r²SCAN+rVV10 run on free-standing (001)-oriented anatase TiO2 film (I41/amd, 10 cation layers thick), bare (remark: not checked against measurements) finished: longitudinal surface stress along the 3.77 Å edge of the surface cell (negative if compressive) = -1.42 N/m, surface stress f_⊥ (perpendicular to the 3.77 Å cell edge, positive for tension) = 6.73 N/m, magnitude of the surface stress f_xy (x along the 3.77 Å cell edge) = 0.01 N/m
DFT (r2SCAN) run on LuRu in Pm-3m, r2SCAN structure finished: mean Fermi velocity v_F = 7.69 ×10⁵ m/s